Computed values

ordered Hg₀.₂Zn₀.₈Te(11-20) (space group R3m) (6.5 Å thick film) was studied in r2SCAN meta-GGA, where its surface energy equals 0.28 J/m2.
Cr₄GeC₂As(11-20) (space group P-6m2) (4.4 Å thick film) was studied in r2SCAN meta-GGA (remark: doubtful: it includes the strain energy of another functional's geometry), where its surface energy equals 1.84 J/m2.
BaAuGe₂(001) (space group Cmcm) (4.5 Å thick film) was studied in r2SCAN meta-GGA, where its surface energy equals 0.70 J/m2.
The (100) surface of orthorhombic LuFeO3 (space group Pnma) (11.0 Å film) was studied in HSE06 hybrid DFT, where its surface energy equals 1.24 J/m2.
Within SevenNet-l3i5 (machine-learned potential), the (100) surface of GdAlO3 perovskite (space group Pnma) (5.3 Å film) is found to have a surface energy of 1.23 J/m2.
Li₅CuO₄(100) (space group C2/m) (4.5 Å thick film) was studied in DFT (PBEsol), where its surface energy equals 1.57 J/m2.
Within r2SCAN+rVV10, Zr₂Ni₃CuGa₂(11-20) (space group P3m1) (6.1 Å thick film) (remark: doubtful: it includes the strain energy of another functional's geometry) is found to have a surface energy of 2.29 J/m2.
Within HSE06 hybrid DFT, Ba₂Cu₂Cd₂S₅(100) (space group C2/m) (6.6 Å thick film) is found to have a surface energy of 0.47 J/m2.
Within optB88-vdW, Li₂Ba₂ZrS₅(010) (space group C2/m) (8.0 Å thick film) (remark: doubtful: it includes the strain energy of another functional's geometry) is found to have a surface energy of 0.70 J/m2.
BeCd₂O₃(110) (space group Cmc2₁) (5.0 Å thick film) was studied in HSE12 (remark: doubtful: it includes the strain energy of another functional's geometry), where its surface energy equals 1.17 J/m2.
Hf₅VRu₄(110) (space group P4/mmm) (4.5 Å thick film) was studied in PET-OMat-S (machine-learned potential) (remark: not the ground state), where its surface energy equals 1.89 J/m2.
BaIrAs₂(001) (space group Cmcm) (9.0 Å thick film) was studied in HSEsol (remark: doubtful: it includes the strain energy of another functional's geometry), where its surface energy equals 0.82 J/m2.
Within DFT (PBEsol), zincblende ZnPo(110) (15.5 Å thick film) is found to have a surface energy of 0.27 J/m2.
Within MACE-MPA-0 (machine-learned potential), Ta₃W₂Mo(110) (space group P4/mmm) (6.8 Å thick film) is found to have a surface energy of 2.92 J/m2.
The (10-10) surface of V6Au (space group R-3) (12.9 Å film) was studied in r2SCAN+D3(BJ)-ATM+SOC (remark: doubtful: it includes the strain energy of another functional's geometry), where its surface energy equals 2.80 J/m2.
Y₂Co₂Zn(100) (space group Immm) (4.0 Å thick film) was studied in DFT (PBEsol), where its surface energy equals 1.43 J/m2.
Within DFT (PBEsol), Ca₂AgN(001) (space group Cmcm) (9.8 Å thick film) is found to have a surface energy of 0.66 J/m2.
Zr₂Mo₂C₃(11-20) (space group R3m) (6.3 Å thick film) was studied in r2SCAN meta-GGA, where its surface energy equals 2.55 J/m2.
Sc₃Ru₂PdIn₃(10-10) (space group P-62m) (19.8 Å thick film) was studied in r2SCAN+SOC (remark: doubtful: it includes the strain energy of another functional's geometry), where its surface energy equals 1.41 J/m2.
The (100) surface of In3Ga2Te3Se2 (space group I4/mmm) (4.2 Å film) was studied in HSE06 hybrid DFT (remark: doubtful: it includes the strain energy of another functional's geometry), where its surface energy equals 0.07 J/m2.
Within MACE-MPA-0 (machine-learned potential), Sr₃Mg₂Au₃Sn(010) (space group Amm2) (6.7 Å thick film) is found to have a surface energy of 0.65 J/m2.
The (100) surface of Y8RuCu2 (space group C2/m) (8.1 Å film) was studied in r2SCAN+D3(BJ)-ATM, where its surface energy equals 1.37 J/m2.
Within DFT (PBEsol), ScGe₂(001) (space group Cmcm) (7.6 Å thick film) is found to have a surface energy of 1.30 J/m2.
ordered In₀.₅Ga₀.₅As(010) (space group Pmc2₁) (14.4 Å thick film) was studied in DFT (PBEsol), where its surface energy equals 0.53 J/m2.
Within HSE06 hybrid DFT, CsVI₃(10-10) (space group P6₃/mmc) (6.9 Å thick film) (remark: not the ground state) is found to have a surface energy of 0.06 J/m2.
Within SOGGA, WTi₂VC₄(11-20) (space group R3m) (7.5 Å thick film) (remark: doubtful: it includes the strain energy of another functional's geometry) is found to have a surface energy of 3.54 J/m2.
Within rev-vdW-DF2, the (10-11) surface of Mg3Pd4Al2 (space group P-3m1) (10.3 Å film) (remark: doubtful: it includes the strain energy of another functional's geometry) is found to have a surface energy of 1.51 J/m2.
Within DFT (PBEsol), Zr₂TaMoC₄(11-20) (space group R3m) (4.8 Å thick film) is found to have a surface energy of 3.35 J/m2.
CsCuF₃(100) (space group P4/mbm) (12.9 Å thick film) was studied in DFT-LDA (remark: doubtful: it includes the strain energy of another functional's geometry), where its surface energy equals 0.46 J/m2.
V₃AgS₆(11-20) (space group R-3) (10.9 Å thick film) was studied in PET-OMat-S (machine-learned potential) (remark: doubtful: the cells may differ in a second way, such as a distortion that only some of them made, so their differences needn't come from the stated change), where its surface energy equals 0.17 J/m2.
The (10-11) surface of HfNi6Ge6 (space group P6/mmm) (3.8 Å film) was studied in HSE06 hybrid DFT (remark: doubtful: it includes the strain energy of another functional's geometry), where its surface energy equals 1.48 J/m2.
Within DFT (PBEsol), the (11-20) surface of MgPbSnSe3 (space group P3m1) (4.1 Å film) is found to have a surface energy of 0.24 J/m2.